Computed values

Crystal; Case; Method; Remark; Result
amorphous 1:1:4 indium-gallium-zinc oxide; O atom (bonded to 4 Zn at 1.93 to 2.03 Å), quenched structure 2, no defects; r2SCAN with semicore states; "such values missed their lab check; a learned potential made the glass"; oxygen-17 quadrupolar coupling C_Q 2.37 MHz
a-InGaZnO4; O atom (bonded to 1 In and 2 Ga at 1.89 to 2.20 Å), quenched structure 1, no defects; DFT (r2SCAN); "such values missed their lab check; a learned potential made the glass"; "oxygen-17 quadrupolar coupling C_Q 4.93 MHz; η_Q 0.32"
amorphous In-Ga-Zn oxide (In:Ga:Zn = 1:3:2); O atom (bonded to 1 In, 1 Ga and 1 Zn at 1.83 to 2.09 Å), defect-free, quenched sample 3; DFT (r2SCAN); "such values missed their lab check; a learned potential made the glass"; "oxygen-17 quadrupolar coupling C_Q 5.25 MHz; η_Q 0.31"
amorphous In-Ga oxide (In:Ga = 1:1); "O atom (bonded to 3 In and 1 Ga; 3.64 Å from the defect) at interstitial H (charge -1; as H on metal; nearest metals Ga at 1.7 Å, In at 2.0 Å, In at 2.7 Å, Ga at 3.0 Å and In at 3.6 Å)"; LAK on r2SCAN geometries; "such values missed their lab check; a learned potential made the glass; usually not the lowest form at this charge"; oxygen-17 quadrupolar coupling C_Q -2.59 MHz
amorphous 1:1:2 indium-gallium-zinc oxide; "O atom (bonded to 1 In, 1 Ga and 1 Zn; 3.00 Å from the defect) at an O vacancy holding one H (charge +1; as H on metal; the missing O was bonded to 2 Ga and 1 Zn; nearest metals Ga at 1.7 Å, Ga at 1.9 Å, Zn at 2.0 Å, In at 3.2 Å and Zn at 3.4 Å)"; HSE06 on r2SCAN geometries; "such values missed their lab check; a learned potential made the glass"; oxygen-17 quadrupolar coupling C_Q 5.41 MHz
amorphous 4:1:1 indium-gallium-zinc oxide; O atom (bonded to 2 In and 1 Ga at 1.91 to 2.12 Å), quenched structure 4, no defects; r2SCAN with semicore states; "such values missed their lab check; a learned potential made the glass"; oxygen-17 quadrupolar coupling C_Q 3.28 MHz
amorphous 3:1:2 indium-gallium-zinc oxide; O atom (bonded to 1 In and 4 Zn at 2.04 to 2.45 Å), quenched structure 4, no defects; HSE06 on r2SCAN geometries; "such values missed their lab check; a learned potential made the glass"; oxygen-17 quadrupolar coupling C_Q -1.87 MHz
indium zinc oxide (amorphous, 1 In per 2 Zn); "O atom (bonded to 3 In and 1 Zn; 2.87 Å from the defect) at an O vacancy holding one H (charge +1; as H on metal; the missing O was bonded to 2 In and 2 Zn; nearest metals Zn at 1.9 Å, In at 2.1 Å, In at 2.3 Å, Zn at 2.9 Å and Zn at 3.5 Å)"; DFT (r2SCAN); "such values missed their lab check; a learned potential made the glass; the sign means little, as η is near 1"; "oxygen-17 quadrupolar coupling C_Q 2.34 MHz; η_Q 0.95"
amorphous 2:1:1 indium-gallium-zinc oxide; O atom (bonded to 1 In, 2 Ga and 1 Zn at 1.83 to 2.25 Å), quenched structure 6, no defects; DFT (r2SCAN); "such values missed their lab check; a learned potential made the glass"; "oxygen-17 quadrupolar coupling C_Q 3.59 MHz; η_Q 0.84"
gallium zinc oxide (amorphous, 1 Ga per 2 Zn); "O atom (bonded to 2 Ga and 2 Zn; 2.68 Å from the defect) at interstitial H (charge -1; as H on metal; nearest metals Zn at 1.6 Å, Zn at 1.8 Å, Ga at 2.8 Å, Ga at 2.9 Å and Ga at 3.1 Å)"; DFT (r2SCAN); "such values missed their lab check; a learned potential made the glass; usually not the lowest form at this charge"; "oxygen-17 quadrupolar coupling C_Q 2.58 MHz; η_Q 0.39"
amorphous 4:2:3 indium-gallium-zinc oxide; "O atom (bonded to 4 In; 2.97 Å from the defect) at interstitial H (charge +1; as a hydroxyl; nearest metals Zn at 2.5 Å, In at 2.6 Å, Ga at 2.6 Å, In at 3.3 Å and Ga at 3.4 Å)"; DFT (r2SCAN); "such values missed their lab check; a learned potential made the glass; includes a lasting rearrangement of the glass"; "oxygen-17 quadrupolar coupling C_Q 2.48 MHz; η_Q 0.13"
amorphous 2:1:3 indium-gallium-zinc oxide; O atom (bonded to 2 In and 2 Zn at 1.94 to 2.32 Å) (the lower in coupling of 2 such), quenched structure 2, no defects; r2SCAN with semicore states; "such values missed their lab check; a learned potential made the glass"; oxygen-17 quadrupolar coupling C_Q -1.86 MHz
amorphous Ga-Zn oxide (Ga:Zn = 1:1); "O atom (bonded to 1 Ga and 3 Zn; 3.61 Å from the defect) at interstitial H (charge -1; as a hydroxyl; nearest metals Ga at 2.2 Å, Ga at 2.4 Å, Zn at 2.4 Å, Zn at 2.6 Å and Zn at 2.7 Å)"; DFT (r2SCAN); "such values missed their lab check; a learned potential made the glass; metals trap two of the electrons, and in HSE06 such forms are almost never as stable as charge +1; includes a lasting rearrangement of the glass"; "oxygen-17 quadrupolar coupling C_Q -2.58 MHz; η_Q 0.73"
amorphous 2:3:1 indium-gallium-zinc oxide; O atom (bonded to 1 In and 2 Ga at 1.81 to 2.13 Å), quenched structure 1, no defects; r2SCAN with semicore states; "such values missed their lab check; a learned potential made the glass"; oxygen-17 quadrupolar coupling C_Q 5.26 MHz
amorphous In-Zn oxide (In:Zn = 1:5); O atom (bonded to 1 In and 3 Zn at 1.97 to 2.11 Å), defect-free, quenched sample 2; LAK on r2SCAN geometries; "such values missed their lab check; a learned potential made the glass"; oxygen-17 quadrupolar coupling C_Q 1.90 MHz
a-In2O3; O atom (bonded to 4 In at 2.11 to 2.36 Å), quenched structure 1, no defects; r2SCAN with semicore states; "such values missed their lab check; a learned potential made the glass"; oxygen-17 quadrupolar coupling C_Q 3.23 MHz
amorphous 2:2:1 indium-gallium-zinc oxide; "O atom (bonded to 1 Ga and 2 Zn; 2.49 Å from the defect) at interstitial H (charge -1; as H on metal; nearest metals Ga at 1.7 Å, Zn at 1.8 Å, Zn at 2.7 Å, Ga at 3.0 Å and Ga at 3.1 Å)"; LAK on r2SCAN geometries; "such values missed their lab check; a learned potential made the glass; usually not the lowest form at this charge"; oxygen-17 quadrupolar coupling C_Q 4.08 MHz
indium gallium oxide (amorphous, 1 In per 2 Ga); O atom (bonded to 2 In and 2 Ga at 1.90 to 2.23 Å), quenched structure 1, no defects; r2SCAN with semicore states; "such values missed their lab check; a learned potential made the glass"; oxygen-17 quadrupolar coupling C_Q -2.90 MHz
amorphous 2:1:2 indium-gallium-zinc oxide; "O atom (bonded to 3 In and 1 Ga; 2.69 Å from the defect) at an O vacancy (charge +2; the missing O was bonded to 2 In, 1 Ga and 1 Zn; nearest metals Ga at 2.1 Å, Zn at 2.4 Å, In at 2.4 Å, In at 2.6 Å and Ga at 3.2 Å)"; LAK on r2SCAN geometries; "such values missed their lab check; a learned potential made the glass"; oxygen-17 quadrupolar coupling C_Q 1.71 MHz
amorphous 10:1:1 indium-gallium-zinc oxide; O atom (bonded to 3 In and 1 Ga at 1.89 to 2.31 Å), quenched structure 3, no defects; r2SCAN with semicore states; "such values missed their lab check; a learned potential made the glass; the sign means little, as η is near 1"; oxygen-17 quadrupolar coupling C_Q -2.18 MHz
a-Ga2O3; "O atom (bonded to 3 Ga; 2.93 Å from the defect) at interstitial H (charge +1; as a hydroxyl; nearest metals Ga at 2.3 Å, Ga at 2.6 Å, Ga at 2.7 Å, Ga at 2.8 Å and Ga at 2.9 Å)"; DFT (r2SCAN); "such values missed their lab check; a learned potential made the glass; includes a lasting rearrangement of the glass; the sign means little, as η is near 1"; "oxygen-17 quadrupolar coupling C_Q -5.13 MHz; η_Q 1"
gallium zinc oxide (amorphous, 5 Ga per 1 Zn); "O atom (bonded to 3 Ga; 3.00 Å from the defect) at interstitial H (charge -1; as a hydroxyl; nearest metals Ga at 2.5 Å, Ga at 2.6 Å, Ga at 2.6 Å, Ga at 2.7 Å and Ga at 2.8 Å)"; HSE06 on r2SCAN geometries; "such values missed their lab check; a learned potential made the glass; metals trap two of the electrons, and in HSE06 such forms are almost never as stable as charge +1"; oxygen-17 quadrupolar coupling C_Q 4.57 MHz
indium zinc oxide (amorphous, 1 In per 3 Zn); "O atom (bonded to 2 In and 2 Zn; 3.74 Å from the defect) at an O vacancy holding one H (charge +1; as H on metal; the missing O was bonded to 2 In and 2 Zn; nearest metals Zn at 1.8 Å, Zn at 2.3 Å, In at 2.5 Å, In at 2.6 Å and Zn at 2.8 Å)"; HSE06 on r2SCAN geometries; "such values missed their lab check; a learned potential made the glass"; oxygen-17 quadrupolar coupling C_Q -1.86 MHz